| compound | space group | system | theory | remark | result |
|---|---|---|---|---|---|
| Ta₂WMo₃C₃N₃ | P31m, No. 157 | - | PBEsol | - | volume per atom 10.2 Å^3/atom |
| InSe(010) surface | Pnnm, No. 58 | 22.1 Å slab | WC | doubtful: it includes the strain energy of another functional's geometry | surface energy 0.60 J/m² |
| ordered MgSn₀.₂₅Ge₀.₂₅Si₀.₅N₂ | P1, No. 1 | - | PBEsol | - | volume per atom 11.7 Å^3/atom |
| CoSb₃ | Im3̄, No. 204 | neutral cobalt antisite on the antimony site, Co-rich case, periodic cell with 32 atoms | r2SCAN | - | formation energy 2.73 eV |
| LuSi₂NbO₈ | I4̄m2, No. 119 | - | r2SCAN | - | calculated energy band gap 3.11 eV |
| TaWN2 | Pmm2 | C substituting for N (next to 2 Ta and 4 W), 16.7% C | r2SCAN | - | cell parameter a 2.864 Å; b 8.736 Å; c lattice constant 5.039 Å; ⟨d⟩ from the doped site to its 6 NNs 2.199 Å; relative change in volume per atom 0.399 % |
| NiCuAl | F-43m | (110) surface, 7.9 Å film | LDA | - | E_vac − E_F 4.60 eV |
| VMoC | I4̄m2, No. 119 | - | r2SCAN | - | volume per atom 11.8 Å^3/atom |